Calculated properties

half-Heusler LuPtBi, neutral bismuth-on-platinum antisite defect (Bi_Pt), supercell size: 24 atoms, reference: pure elements by GGA-PBE (remark: doubtful: it includes the strain energy of another functional's geometry) → defect formation energy 6.70 eV
Ga2Al3Sb5 (Imm2), neutral Al-on-Ga antisite, 30-atom cell, from the pure elements by SevenNet-0 (machine-learned potential) → defect formation energy -0.10 eV